Task: estimate the HSE06 result for Ca on Al's site next to a vacancy of Al in wurtzite AlN (P63mc) (net spin 2 μB at charge +2 and 1 μB at charge +1) (remark: the same atoms are lower as another defect; such values missed their lab check).
Answer: FWHM at 0 K of the luminescence from electron capture by a centre of charge +2 0.46 eV

Task: estimate the binary-encounter-Bethe (BEB) theory on G0W0 levels//ωB97X-D3(BJ) result for gaseous BH2(CF3) (name: (trifluoromethyl)borane) (remark: not checked against measurements).
Answer: σ_ion (total, electron impact, 200 eV) 6.61 Å², σ_ion (total, electron impact, 500 eV) 4.29 Å² and σ_ion (total, electron impact, 1000 eV) 2.71 Å²

Task: estimate the r²SCAN result for Ag diffusing by the vacancy mechanism in trigonal V2N (divanadium nitride) (P-31m) (on the V sublattice, in a pair with one V vacancy).
Answer: QB(Ag, TS) from Bader charge analysis -0.30 e, transition-state silver magnetic moment 0 Bohr magnetons, transition-state relaxation volume 2.4 Å³, minimum Ag-N distance at the transition state 2.20 Å and minimum Ag-V distance at the transition state 2.68 Å

Q: What does HISS give for O vacancy with added N near the amorphous HfO2/amorphous SiO2 interface (within non-crystalline HfO2, 1.2 Å from interface no. 1) (remark: one site in one model; a metastable level in HSE06; a nearby site is lower; a lower state of another sort isn't counted; includes a wider rearrangement of the stack; an unsure charge correction; the same calculation in HSE06 missed its lab check)?
A: The defect level (+4/+3) above EV of a-HfO2 is 2.18 eV.

Q: What does r²SCAN give for an extra Co atom in amorphous Na2Si2O5 (charge +1, mean over cells' lowest sites) (remark: this method missed its lab check; a learned potential made the glass)?
A: The shortest interatomic distance from Co is 1.90 Å.

Task: estimate the r2SCAN+rVV10 result for a (110) superlattice of perovskite SrTiO3 and SrZrO3 (1 and 3 cation planes in turn, stress-free, space group P21) (remark: not checked against measurements).
Answer: mean bond distance around Sr 2.691 Å, shortest Sr–ligand distance 2.499 Å, ECoN(Sr) 8.5, maximum displacement d_max of Sr from its ideal site 0.27 Å, mean bond distance around Ti 1.940 Å and shortest Ti–ligand distance 1.823 Å

Q: What does PBEsol at r2SCAN's lattice give for Zn on Ga's site next to interstitial F in wurtzite GaN (P63mc) (charge -1, Cs symmetry, local vibrational mode: the 2nd highest of 6, mostly of atoms other than the defect's F) (remark: may lie within the host's longitudinal optical band)?
A: The harmonic frequency is 731 1/cm.

Q: What does r²SCAN give for Tc_Al in alpha-aluminum(III) oxide (minimum-energy configuration at every charge state) (remark: not checked against measurements)?
A: The ΔV_rel (q = +1, EF = EV) is 7.3 Å³ and the relaxation volume for q = +1, EF at the CBM is 15.3 Å³.

Task: estimate the r2SCAN on HSE06 geometries result for the Be_Si-Sc_Si complex in 4H-carborundum (4H polytype, charge 0, spin 1/2, on the quasi-cubic site of Si and the quasi-cubic site of Si, about C1 symmetry, nucleus: Be with 4 C at 1.76 to 1.91 Å, part of the defect, 1.91 Å from the atom with the most spin).
Answer: ⁹Be isotropic hyperfine interaction constant a 0.50 MHz, axial component b of the beryllium-9 hyperfine tensor (A∥ = A_iso + 2b) -1.58 MHz and net spin within the atom's Voronoi cell 0.104 electrons

Q: What does GGA-PBEsol give for the band of the O-H stretch of OH bonded to Si (one mode per cell) at the reacting site after the step O-HfCl3* + tBuOH → O-HfCl2(OtBu)* + HCl (earlier: HfCl4 binds at O-H and loses Cl as HCl) on OH-terminated α-cristobalite SiO2(101) with 4.9 single Si-OH groups per nm² (slab model with a cell area of 1.6 nm²) (remark: such values missed their lab check in r2SCAN+rVV10; the product may have lower forms)?
A: The harmonic vibrational frequency is 3625 1/cm.

Task: estimate the HSE06 result for the C_O-Sn_Hf complex in monoclinic hafnium(IV) oxide (charge +1, spin 1/2, on the O site with 3 Hf at a mean 2.08 Å, about C1 symmetry, nucleus: Hf with 7 O at 2.04 to 2.25 Å, 3.07 Å from the atom with the most spin) (remark: this charge is never the stable one; the isotropic part lacks core polarization).
Answer: smallest-magnitude principal value of the ¹⁷⁷Hf hyperfine tensor 18.4 MHz, intermediate-magnitude principal value of the ¹⁷⁷Hf hyperfine tensor 18.7 MHz and largest-magnitude principal value of the ¹⁷⁷Hf hyperfine tensor 23.2 MHz

Q: What does r2SCAN+rVV10 give for the etch step (*Si)3Si(OCH3) + HF(g) → (*Si)2SiF(OCH3) + *SiH (HF breaking the Si-Si back bond) on (111)-oriented silicon in which every top surface atom carries one H atom (lateral cell size: 1.15 nm²)?
A: The difference in outward supercell dipole between the transition state and the starting surface (TS minus surface) is -0.05 e Å, the Hirshfeld charge of the reacting F in the TS is -0.15 e, the Hirshfeld charge of the reacting H in the TS is 0.02 e and the μ⊥(products adsorbed) − μ⊥(initial surface) per cell, positive toward the vacuum is -0.01 e Å.